regular network O atom close to the interface of amorphous Al2O3 on amorphous In3GaZn2O8, 1.4 Å into the amorphous Al2O3 from interface 2, total charge +1, reaction: O-H → H on another O, sought towards the channel's middle | HISS + transition-state theory with a kT/h prefactor (remark: one path at one site in one model; not checked against measurements) | decadic logarithm of the forward rate constant in 1/s, corrected for zero-point energy, at 125 °C 4.6 | decadic logarithm of the forward rate constant in 1/s, corrected for zero-point energy, at 400 °C 8.2 | log10 of the reverse-reaction rate per second with zero-point vibrational energy correction, 125 °C -14.3 | log10 of the reverse-reaction rate per second with zero-point vibrational energy correction, 400 °C -2.9
a Ga dangling bond (backed by two As and one O) near the interface of Al2O3 on cation-terminated In0.5Ga0.5As(001), 0.5 Å into the In0.5Ga0.5As from interface 1, the upper cation-terminated (001) face of In0.5Ga0.5As against Al2O3, total charge +1, reaction: Ga-H + H on an anion → bare Ga + H2 | HISS + transition-state theory with a kT/h prefactor (remark: one path at one site in one model; not checked against measurements) | decadic logarithm of the forward rate constant in 1/s, corrected for zero-point energy, at 125 °C 2.6 | decadic logarithm of the forward rate constant in 1/s, corrected for zero-point energy, at 400 °C 7.1 | log10 of the reverse-reaction rate per second with zero-point vibrational energy correction, 125 °C 10.0 | log10 of the reverse-reaction rate per second with zero-point vibrational energy correction, 400 °C 11.4
SiO2 on strained Si0.75Ge0.25(110), lattice-matched in-plane to Si, Si dangling bond (backed by three Si, a centre of the Pb family) near the interface, 0.7 Å into the Si0.75Ge0.25 from interface 2, total charge 0, reaction: Si-H → bare Si + H in a nearby bond | HISS + transition-state theory with a kT/h prefactor (remark: one path at one site in one model; the same calculation in HSE06 missed its lab check) | decadic logarithm of the forward rate constant in 1/s, corrected for zero-point energy, at 125 °C -24.7 | decadic logarithm of the forward rate constant in 1/s, corrected for zero-point energy, at 400 °C -9.1 | log10 of the reverse-reaction rate per second with zero-point vibrational energy correction, 125 °C 3.1 | log10 of the reverse-reaction rate per second with zero-point vibrational energy correction, 400 °C 7.3
Si(001) surface covered with Si4O5N2, Si dangling bond (backed by three Si, a model of the Pb1 centre) near the interface, 1.0 Å into the Si from interface 2, total charge 0, reaction: Si-H + H′2 → Si-H′ + HH′ | RPBE + transition-state theory with a kT/h prefactor (remark: one path at one site in one model; an end point may not be fully relaxed; the same calculation in HSE06 missed its lab check) | decadic logarithm of the forward rate constant in 1/s, corrected for zero-point energy, at 125 °C -24.2 | decadic logarithm of the forward rate constant in 1/s, corrected for zero-point energy, at 400 °C -8.8 | log10 of the reverse-reaction rate per second with zero-point vibrational energy correction, 125 °C -24.3 | log10 of the reverse-reaction rate per second with zero-point vibrational energy correction, 400 °C -8.9
a regular Zn-O bond near the interface of amorphous Al2O3 on amorphous InGaZn4O7, 0.2 Å into the amorphous Al2O3 from interface 1, total charge 0, reaction: Zn-O + H2 → Zn-H + H-O | r2SCAN+rVV10 + transition-state theory with a kT/h prefactor (remark: one path at one site in one model; not checked against measurements) | decadic logarithm of the forward rate constant in 1/s, corrected for zero-point energy, at 125 °C -8.4 | decadic logarithm of the forward rate constant in 1/s, corrected for zero-point energy, at 400 °C 0.5 | log10 of the reverse-reaction rate per second with zero-point vibrational energy correction, 125 °C 8.4 | log10 of the reverse-reaction rate per second with zero-point vibrational energy correction, 400 °C 10.5
an N dangling bond (backed by two Si) near the interface of Si3N4 on Si(001), 0.1 Å into the amorphous Si3N4 from interface 1, total charge 0, reaction: N-H → bare N + H in a nearby bond | r2SCAN + transition-state theory with a kT/h prefactor (remark: one path at one site in one model; not checked against measurements) | decadic logarithm of the forward rate constant in 1/s, corrected for zero-point energy, at 125 °C -14.3 | decadic logarithm of the forward rate constant in 1/s, corrected for zero-point energy, at 400 °C -3.0 | log10 of the reverse-reaction rate per second with zero-point vibrational energy correction, 125 °C 4.4 | log10 of the reverse-reaction rate per second with zero-point vibrational energy correction, 400 °C 8.1
N-Ga3 dangling bond near the polar GaN/SiO2 interfaces, 1.0 Å into the GaN from interface 2, the N face, (000-1), of GaN against SiO2, total charge 0, reaction: among the atoms of N-H + H′2, a step that breaks H-H and forms N-H and Si-H | HSE06 + transition-state theory with a kT/h prefactor (remark: one path at one site in one model; a more direct path may be much lower; not checked against measurements) | decadic logarithm of the forward rate constant in 1/s, corrected for zero-point energy, at 125 °C 2.8 | decadic logarithm of the forward rate constant in 1/s, corrected for zero-point energy, at 400 °C 7.1 | log10 of the reverse-reaction rate per second with zero-point vibrational energy correction, 125 °C 4.6 | log10 of the reverse-reaction rate per second with zero-point vibrational energy correction, 400 °C 8.2
regular network O atom close to the interface of amorphous HfO2 on amorphous InGaZn4O7, 3.7 Å into the amorphous HfO2 from interface 1, total charge +1, reaction: O-H → H on another O, sought towards the channel's middle | HISS + transition-state theory with a kT/h prefactor (remark: one path at one site in one model; may include a change elsewhere in the stack; not checked against measurements) | decadic logarithm of the forward rate constant in 1/s, corrected for zero-point energy, at 125 °C 5.4 | decadic logarithm of the forward rate constant in 1/s, corrected for zero-point energy, at 400 °C 8.7 | log10 of the reverse-reaction rate per second with zero-point vibrational energy correction, 125 °C 11.0 | log10 of the reverse-reaction rate per second with zero-point vibrational energy correction, 400 °C 12.0
an O vacancy near the interface of amorphous Al2O3 on bixbyite In2O3(001), 2.4 Å into the bixbyite In2O3 from interface 1, total charge +2, reaction: H in the O vacancy + H on a nearby anion → the vacancy + H2 | r2SCAN + transition-state theory with a kT/h prefactor (remark: one path at one site in one model; the reactants have a lower arrangement; not checked against measurements) | decadic logarithm of the forward rate constant in 1/s, corrected for zero-point energy, at 125 °C 6.6 | decadic logarithm of the forward rate constant in 1/s, corrected for zero-point energy, at 400 °C 9.4
an N dangling bond (backed by three Ga) near the interface of Al2O3 on Al0.25Ga0.75N(0001), 1.0 Å into the Al0.25Ga0.75N from interface 2, the N face, (000-1), of Al0.25Ga0.75N against Al2O3, total charge 0, reaction: N-H + H′2 → N-H′ + HH′ | r2SCAN + transition-state theory with a kT/h prefactor (remark: one path at one site in one model; not checked against measurements) | decadic logarithm of the forward rate constant in 1/s, corrected for zero-point energy, at 125 °C -10.4 | decadic logarithm of the forward rate constant in 1/s, corrected for zero-point energy, at 400 °C -0.7 | log10 of the reverse-reaction rate per second with zero-point vibrational energy correction, 125 °C -10.4 | log10 of the reverse-reaction rate per second with zero-point vibrational energy correction, 400 °C -0.7
a Si dangling bond (backed by two Si and one O) near the interface of HfO2/nitrided SiO2 on Si(001), 0.4 Å into the Si from interface 1, the upper (001) face of Si against SiO2, total charge 0, reaction: Si• + H2 → Si-H + H | RPBE + transition-state theory with a kT/h prefactor (remark: one path at one site in one model; the released atom ends up bonded, not free; the same calculation in HSE06 missed its lab check) | decadic logarithm of the forward rate constant in 1/s, corrected for zero-point energy, at 125 °C 2.7 | decadic logarithm of the forward rate constant in 1/s, corrected for zero-point energy, at 400 °C 7.1
interface model 2 of SiO2 on Si(001), Si dangling bond (backed by three Si, a model of the Pb1 centre) near the interface, 1.1 Å into the Si from interface 2, total charge +1, reaction: Si-H + H on an anion → bare Si + H2 | HISS + transition-state theory with a kT/h prefactor (remark: one path at one site in one model; the H2 is bound to the site; the same calculation in HSE06 missed its lab check) | decadic logarithm of the forward rate constant in 1/s, corrected for zero-point energy, at 125 °C 5.3 | decadic logarithm of the forward rate constant in 1/s, corrected for zero-point energy, at 400 °C 8.7 | log10 of the reverse-reaction rate per second with zero-point vibrational energy correction, 125 °C 8.0 | log10 of the reverse-reaction rate per second with zero-point vibrational energy correction, 400 °C 10.2
an N dangling bond (backed by two Si) near the interface of Si3N4 on the polar faces of Al0.25Ga0.75N, 3.3 Å into the amorphous Si3N4 from interface 2, the N face, (000-1), of Al0.25Ga0.75N against Si3N4, total charge +1, reaction: N-H + H on an anion → bare N + H2 | r2SCAN + transition-state theory with a kT/h prefactor (remark: one path at one site in one model; a lower spin state wasn't relaxed; not checked against measurements) | decadic logarithm of the forward rate constant in 1/s, corrected for zero-point energy, at 125 °C -47.7 | decadic logarithm of the forward rate constant in 1/s, corrected for zero-point energy, at 400 °C -22.7
V_O near the interface of HfO2/SiO2 on Si0.75Ge0.25(001) pseudomorphically strained to Si, 0.3 Å into the Si0.75Ge0.25 from interface 1, the upper (001) face of Si0.75Ge0.25 against SiO2, total charge +1, reaction: Si-H-Si → Si-Si + H on a nearby anion | r2SCAN + transition-state theory with a kT/h prefactor (remark: one path at one site in one model; not checked against measurements) | decadic logarithm of the forward rate constant in 1/s, corrected for zero-point energy, at 125 °C -15.0 | decadic logarithm of the forward rate constant in 1/s, corrected for zero-point energy, at 400 °C -3.3
missing O atom near the interface of amorphous SiO2 with amorphous InGaZnO4, 3.3 Å into the amorphous InGaZnO4 from interface 1, total charge +1, reaction: H in the O vacancy → the vacancy + H on a nearby anion | r2SCAN + transition-state theory with a kT/h prefactor (remark: one path at one site in one model; the reactants have a lower arrangement; not checked against measurements) | decadic logarithm of the forward rate constant in 1/s, corrected for zero-point energy, at 125 °C -1.0 | decadic logarithm of the forward rate constant in 1/s, corrected for zero-point energy, at 400 °C 4.9
a regular Ga-O bond near the interface of amorphous HfO2 on amorphous InGaZnO4, 1.4 Å into the amorphous InGaZnO4 from interface 2, total charge 0, reaction: among the atoms of Ga-O + H2, a step that breaks Ga-O and H-H and forms Ga-O, In-H, Zn-O and O-H | RPBE + transition-state theory with a kT/h prefactor (remark: one path at one site in one model; a more direct path may be much lower; not checked against measurements) | decadic logarithm of the forward rate constant in 1/s, corrected for zero-point energy, at 125 °C 3.4 | decadic logarithm of the forward rate constant in 1/s, corrected for zero-point energy, at 400 °C 7.5 | log10 of the reverse-reaction rate per second with zero-point vibrational energy correction, 125 °C 2.6 | log10 of the reverse-reaction rate per second with zero-point vibrational energy correction, 400 °C 7.0
silicon dangling bond with three carbon back bonds near the interface between SiO2 and the polar surfaces of 4H-SiC, 0.8 Å into the 4H-SiC from interface 1, the Si face, (0001), of 4H-SiC against SiO2, total charge 0, reaction: Si• + HCl → Si-Cl + H | r2SCAN + transition-state theory with a kT/h prefactor (remark: one path at one site in one model; the released atom ends up bonded, not free; the reactants have a lower arrangement; not checked against measurements) | decadic logarithm of the forward rate constant in 1/s, corrected for zero-point energy, at 125 °C -2.4 | decadic logarithm of the forward rate constant in 1/s, corrected for zero-point energy, at 400 °C 4.1
missing O atom near the interface of amorphous HfO2 with amorphous In3GaZn2O8, 0.5 Å into the amorphous In3GaZn2O8 from interface 1, total charge +2, reaction: H in the O vacancy + H on a nearby anion → the vacancy + H2 | HISS + transition-state theory with a kT/h prefactor (remark: one path at one site in one model; the reactants have a lower arrangement; not checked against measurements) | decadic logarithm of the forward rate constant in 1/s, corrected for zero-point energy, at 125 °C 2.0 | decadic logarithm of the forward rate constant in 1/s, corrected for zero-point energy, at 400 °C 6.7
Si dangling bond back-bonded to two Si and one O near the Al2O3/Si(001) interface, 0.6 Å into the Si from interface 1, the upper (001) face of Si against Al2O3, total charge 0, reaction: Si-H + HF → Si-F + H2 | HSE06 + transition-state theory with a kT/h prefactor (remark: one path at one site in one model; not checked against measurements) | decadic logarithm of the forward rate constant in 1/s, corrected for zero-point energy, at 125 °C -7.4 | decadic logarithm of the forward rate constant in 1/s, corrected for zero-point energy, at 400 °C 1.1 | log10 of the reverse-reaction rate per second with zero-point vibrational energy correction, 125 °C -5.1 | log10 of the reverse-reaction rate per second with zero-point vibrational energy correction, 400 °C 2.5
a regular O atom near the interface of amorphous HfO2 on amorphous In2O3, 5.4 Å into the amorphous HfO2 from interface 1, total charge +1, reaction: O-H → H on another O, sought towards the channel's middle | HSE06 + transition-state theory with a kT/h prefactor (remark: one path at one site in one model; not checked against measurements) | decadic logarithm of the forward rate constant in 1/s, corrected for zero-point energy, at 125 °C 9.0 | decadic logarithm of the forward rate constant in 1/s, corrected for zero-point energy, at 400 °C 10.9 | log10 of the reverse-reaction rate per second with zero-point vibrational energy correction, 125 °C 4.6 | log10 of the reverse-reaction rate per second with zero-point vibrational energy correction, 400 °C 8.2
an O vacancy near the interface of amorphous HfO2 on monolayer WSe2, 2.5 Å into the amorphous HfO2 from interface 1, total charge +1, reaction: H in the O vacancy → the vacancy + H on a nearby anion | HSE06+D3(BJ) + transition-state theory with a kT/h prefactor (remark: one path at one site in one model; not checked against measurements) | decadic logarithm of the forward rate constant in 1/s, corrected for zero-point energy, at 125 °C -14.7 | decadic logarithm of the forward rate constant in 1/s, corrected for zero-point energy, at 400 °C -3.2
a Ga dangling bond (backed by three As) near the interface of HfO2 on GaAs(110), 1.0 Å into the GaAs from interface 1, the upper (110) face of GaAs against HfO2, total charge 0, reaction: Ga• + H2 → Ga-H + H | r2SCAN+rVV10 + transition-state theory with a kT/h prefactor (remark: one path at one site in one model; the H2 is bound to the site; the released atom ends up bonded, not free; not checked against measurements) | decadic logarithm of the forward rate constant in 1/s, corrected for zero-point energy, at 125 °C 5.1 | decadic logarithm of the forward rate constant in 1/s, corrected for zero-point energy, at 400 °C 8.5
regular B-N bond near the interface of h-BN on monolayer MoS2, 1.8 Å into the h-BN from interface 1, total charge 0, reaction: among the atoms of B-N + H2, a step that breaks H-H and forms B-H and N-H | RPBE + transition-state theory with a kT/h prefactor (remark: one path at one site in one model; a more direct path may be much lower; an end point may not be fully relaxed; may include a change elsewhere in the stack; not checked against measurements) | decadic logarithm of the forward rate constant in 1/s, corrected for zero-point energy, at 125 °C -8.4 | decadic logarithm of the forward rate constant in 1/s, corrected for zero-point energy, at 400 °C 0.5 | log10 of the reverse-reaction rate per second with zero-point vibrational energy correction, 125 °C 8.0 | log10 of the reverse-reaction rate per second with zero-point vibrational energy correction, 400 °C 10.2
near-interface Si dangling bond backed by three Si, Si2N2O on Si(001), 1.0 Å into the Si from interface 2, total charge +1, reaction: Si-H + H in a bond of the channel → bare Si + H2 | HSE06 + transition-state theory with a kT/h prefactor (remark: one path at one site in one model; the H2 is bound to the site; the reactants have a lower arrangement; this method missed its lab check) | decadic logarithm of the forward rate constant in 1/s, corrected for zero-point energy, at 125 °C 3.9 | decadic logarithm of the forward rate constant in 1/s, corrected for zero-point energy, at 400 °C 7.8
missing O atom near the interface of amorphous HfO2 with amorphous SiO2, 2.7 Å into the amorphous HfO2 from interface 1, total charge +2, reaction: H in the O vacancy + H on a nearby anion → the vacancy + H2 | r2SCAN + transition-state theory with a kT/h prefactor (remark: one path at one site in one model; not checked against measurements) | decadic logarithm of the forward rate constant in 1/s, corrected for zero-point energy, at 125 °C 0.3 | decadic logarithm of the forward rate constant in 1/s, corrected for zero-point energy, at 400 °C 5.7 | log10 of the reverse-reaction rate per second with zero-point vibrational energy correction, 125 °C 11.0 | log10 of the reverse-reaction rate per second with zero-point vibrational energy correction, 400 °C 12.0
a Ge dangling bond (backed by two Si and one Ge) near the interface of SiO2 on relaxed Si0.25Ge0.75(001), 1.4 Å into the Si0.25Ge0.75 from interface 1, total charge 0, reaction: Ge• + H2 → Ge-H + H | LC-ωPBE + transition-state theory with a kT/h prefactor (remark: one path at one site in one model; the released atom ends up bonded, not free; the same calculation in HSE06 missed its lab check) | decadic logarithm of the forward rate constant in 1/s, corrected for zero-point energy, at 125 °C -1.5 | decadic logarithm of the forward rate constant in 1/s, corrected for zero-point energy, at 400 °C 4.6
missing O atom near the interface of amorphous HfO2 with amorphous InGa3Zn2O8, 1.4 Å into the amorphous InGa3Zn2O8 from interface 1, total charge +1, reaction: H in the O vacancy → the vacancy + H on a nearby anion | HSE06 + transition-state theory with a kT/h prefactor (remark: one path at one site in one model; not checked against measurements) | decadic logarithm of the forward rate constant in 1/s, corrected for zero-point energy, at 125 °C 4.6 | decadic logarithm of the forward rate constant in 1/s, corrected for zero-point energy, at 400 °C 8.2 | log10 of the reverse-reaction rate per second with zero-point vibrational energy correction, 125 °C -2.0 | log10 of the reverse-reaction rate per second with zero-point vibrational energy correction, 400 °C 4.3
an N vacancy near the interface of Si3N4 on the polar faces of GaN, 1.4 Å into the GaN from interface 1, the Ga face, (0001), of GaN against Si3N4, total charge +2, reaction: H in the N vacancy → the vacancy + H on a nearby anion | r2SCAN + transition-state theory with a kT/h prefactor (remark: one path at one site in one model; not checked against measurements) | decadic logarithm of the forward rate constant in 1/s, corrected for zero-point energy, at 125 °C -16.4 | decadic logarithm of the forward rate constant in 1/s, corrected for zero-point energy, at 400 °C -4.2 | log10 of the reverse-reaction rate per second with zero-point vibrational energy correction, 125 °C -1.9 | log10 of the reverse-reaction rate per second with zero-point vibrational energy correction, 400 °C 4.4
O vacancy near the interface of SiO2 on Si0.5Ge0.5(001) strained to Si, 0.9 Å into the Si0.5Ge0.5 from interface 1, total charge 0, reaction: Si-Si + H2 → Si-H + H-Si | HSE06 + transition-state theory with a kT/h prefactor (remark: one path at one site in one model; the reactants have a lower arrangement; not checked against measurements) | decadic logarithm of the forward rate constant in 1/s, corrected for zero-point energy, at 125 °C -5.2 | decadic logarithm of the forward rate constant in 1/s, corrected for zero-point energy, at 400 °C 2.4
As_2O≡Ga• centre near the interface of Al2O3 on Ga-terminated GaAs(001), 0.8 Å into the GaAs from interface 1, the upper cation-terminated (001) face of GaAs against Al2O3, total charge 0, reaction: Ga-H → H in one of that atom's back bonds | HSE06 + transition-state theory with a kT/h prefactor (remark: one path at one site in one model; not checked against measurements) | decadic logarithm of the forward rate constant in 1/s, corrected for zero-point energy, at 125 °C -10.4 | decadic logarithm of the forward rate constant in 1/s, corrected for zero-point energy, at 400 °C -0.6 | log10 of the reverse-reaction rate per second with zero-point vibrational energy correction, 125 °C 8.9 | log10 of the reverse-reaction rate per second with zero-point vibrational energy correction, 400 °C 10.8
N-Ga3 dangling bond near the polar Al0.25Ga0.75N/SiO2 interfaces, 0.9 Å into the Al0.25Ga0.75N from interface 2, the N face, (000-1), of Al0.25Ga0.75N against SiO2, total charge 0, reaction: N• + H2 → N-H + H | HISS + transition-state theory with a kT/h prefactor (remark: one path at one site in one model; a route with other bond changes is lower; a higher saddle may be missing; not checked against measurements) | decadic logarithm of the forward rate constant in 1/s, corrected for zero-point energy, at 125 °C -1.2 | decadic logarithm of the forward rate constant in 1/s, corrected for zero-point energy, at 400 °C 4.8 | log10 of the reverse-reaction rate per second with zero-point vibrational energy correction, 125 °C -6.6 | log10 of the reverse-reaction rate per second with zero-point vibrational energy correction, 400 °C 1.6